First-principles data

compound & space group & theory & result \\
\hline
Ti$_2$SiC MAX phase & - & r²SCAN & density ρ 4.38 g/cm³; energy above the lowest-energy combination of other phases 34 meV atom⁻¹; energy of cohesion 6.27 eV per atom; DOS at the Fermi level 0.40 per eV per atom \\
Ti$_4$SiN$_3$ & P-3m1 & r²SCAN & density ρ 4.98 g/cm³; energy above the lowest-energy combination of other phases 52 meV atom⁻¹; energy of cohesion 6.33 eV per atom; DOS at the Fermi level 0.41 per eV per atom \\
Ba$_2$ZnSe$_3$ & Pnma & r²SCAN+rVV10 & density ρ 5.42 g/cm³; energy above the lowest-energy combination of other phases -17 meV atom⁻¹; energy of cohesion 4.26 eV per atom \\
Sc$_2$ZrN$_3$ & P-3m1 & r²SCAN & density ρ 5.33 g/cm³; energy above the lowest-energy combination of other phases 11 meV atom⁻¹; energy of cohesion 6.82 eV per atom; DOS at the Fermi level 0.16 per eV per atom \\
Ti4FeSb2 & I4/mcm & r²SCAN & density ρ 6.26 g/cm³; energy above the lowest-energy combination of other phases 33 meV atom⁻¹; energy of cohesion 4.53 eV per atom; DOS at the Fermi level 0.56 per eV per atom \\
Pb3Cu8ZnO8 & P2/c & r²SCAN+U & density ρ 7.57 g/cm³; energy above the lowest-energy combination of other phases 40 meV atom⁻¹ \\
Hf$_6$Fe$_{23}$ & Fm-3m & r²SCAN & density ρ 9.91 g/cm³; energy above the lowest-energy combination of other phases 22 meV atom⁻¹; energy of cohesion 5.18 eV per atom; DOS at the Fermi level 0.57 per eV per atom \\
NiSeS & I4/m & r²SCAN+rVV10 & density ρ 4.96 g/cm³; energy above the lowest-energy combination of other phases 160 meV atom⁻¹; energy of cohesion 3.81 eV per atom; DOS at the Fermi level 0.42 per eV per atom \\